Simulation summary

Formula	Space group	System	Method	Remark	Result	experiment
SiGe	No. 115	substitutional As on the Ge site (next to 4 Si), 1 of 32 replaced	SOGGA	-	calculated energy gap between occupied and unoccupied states 0.000 eV	-
Li2FeSiO4	Pmn21	Cu substituting for Fe, 1 in 4	PBEsol	-	total magnetic moment per cell 13 μB; largest local spin magnetic moment μ_spin 3.463 μB	-
In3GaSe4	No. 8	2D form, thickness 1 layer	HISS+SOC	doubtful	hole effective mass mh* harmonically averaged over directions 6.381 m_e	-
LiAg2PSe4	I-42m	-	PBEsol	doubtful: two programs disagree under PBEsol	hole effective mass mh* harmonically averaged over directions 0.939 m_e	-
Rh2Ni2AsP	P4mm	Pt substituting for Rh (next to 1 P), 1 in 8	MN12-SX	-	near-Fermi-level density of states (DOS, window half-width ≈ 0.4 eV) 0.172 states/eV per atom	-
Zr2AuB2	Cmmm	Hf substituting for Zr, 1 in 12	r²SCAN+D3(BJ)-ATM	-	substitution energy 0.1 eV	-
Hf2FeCu	Fm-3m	-	r2SCAN	-	volume 16 Å³ per atom	-
Ba4CuAgO8	No. 65	-	MACE-MPA-0 (machine-learned potential)	-	isotropic aggregate VS 2.493 km/s; Debye characteristic temperature from elastic data 327.9 K	-
Ga2Se2Te	No. 109	substitutional P on the Se site, 1 of 12 replaced	MACE-MPA-0 (machine-learned potential)	-	substitution energy 1.2 eV	-
fcc Ni	-	As at a substitutional site, 1 of 27 replaced	PBEsol	-	near-Fermi-level density of states (DOS, window half-width ≈ 0.4 eV) 1.467 states/eV per atom; spin polarisation in the vicinity of the Fermi level -57.09 %; largest local spin magnetic moment μ_spin 0.660 μB	-
Ti2WCuAl8	No. 38	substitutional Si on the Al site (next to 6 Al, 2 Cu, 2 Ti and 2 W), 1 of 24 replaced	PET-OMAD-S (machine-learned potential)	-	substitution energy 0.0 eV	-
Ti5Te4	No. 87	substitutional Mn on the Ti site (12-fold site), with 10% manganese	PBEsol	-	near-Fermi-level density of states (DOS, window half-width ≈ 0.4 eV) 0.810 states/eV per atom; spin polarisation in the vicinity of the Fermi level 3.90 %; largest local spin magnetic moment μ_spin 2.627 μB	-
SrCaSn2Te4	No. 10	neutral vacant Te site (next to 2 Ca, 3 Sn and 1 Sr), relative to the pure elements, supercell of 32 atoms	vdW-DF3-opt2	doubtful: it includes the strain energy of another functional's geometry	E_f 2.9 eV	-
SrI2	No. 61	-	HSE06	-	ΔEf -2.0 eV per atom	formation enthalpy -136.1 kcal/mol (298 K)
Sr3Ti2RuO9	No. 164	-	PBEsol	-	near-Fermi-level density of states (DOS, window half-width ≈ 0.4 eV) 0.222 states/eV per atom; spin polarisation in the vicinity of the Fermi level -30.59 %; largest local spin magnetic moment μ_spin 1.135 μB	-
CaMg2Cu2	-	thin (010)-oriented layer, about 9 Å thick, orientation given in the ordered crystal's axes, with mercury in place of the outermost magnesium	PBEsol	-	work function Φ 3.4 eV	-
FrAu3Se2	P-3m1	Ag substituting for Au, 1 in 18	HSE06	doubtful: it relaxed to a cell whose proportions differ from the given one's by over 8%	calculated widest gap in the density of states around EF 2.893 eV; calculated energy gap between occupied and unoccupied states 2.893 eV	-
Zr3NbTi2Ge4	No. 38	-	SevenNet-0 (machine-learned potential)	-	isotropic aggregate VS 2.445 km/s; Debye characteristic temperature from elastic data 310.7 K	-
K7NbAs4	Pmn21	Rb substituting for K (3-fold site), 1 in 14	r2SCAN	-	substitution energy 0.0 eV	-
BaSr2Pd(0 0 1) surface	No. 63	10.4-Å-thick slab	WC	-	work function Φ 2.5 eV	-
W2GeSi3	No. 11	neutral vacant W site (next to 2 Ge and 8 Si), 24-atom simulation cell	r2SCAN	-	near-Fermi-level density of states (DOS, window half-width ≈ 0.4 eV) 0.140 states/eV per atom	-
LaY2ScIn4	No. 166	-	PET-OMAD-S (machine-learned potential)	-	C44 14.60 GPa; Poisson's ratio (Hill) 0.396; vL (polycrystal) 3.383 km/s; isotropic aggregate VS 1.403 km/s; Debye characteristic temperature from elastic data 160.4 K	-
Fe4CoGe2	No. 166	neutral Co on the Fe site (next to 3 Co, 7 Fe and 4 Ge), 28-atom simulation cell	HSE06	doubtful: the run may have ended in a false, metastable or unconverged electronic or spin state	near-Fermi-level density of states (DOS, window half-width ≈ 0.4 eV) 0.304 states/eV per atom; spin polarisation in the vicinity of the Fermi level -32.37 %; total magnetic moment per cell 49.36 μB	-
AuGaTe3	P-1	(110) surface, 13.3 Å film	PBEsol	-	surface energy 0.4 J/m^2	-